Computed values

lacunar spinel AlV₄S₈ (F-43m) was studied in rev-vdW-DF2, where its net moment equals 0.08 μB/atom.
Measurements on CoCr2O4 (Fd-3m) find a saturation moment per atom of 0.0257 μB (spinel, 4 K). Within HSEsol, spinel CoCr2O4 (Fd-3m) is found to have a net moment of 0.43 μB/atom.
Within BLYP, face-centered cubic Pd is found to have a net moment of 0.33 μB/atom.
Within vdW-DF2, sursassite Mn₂Al₃Si₃O₁₁(OH)₃ (remark: in its own antiferromagnetic order) is found to have a net moment of 0.00 μB/atom.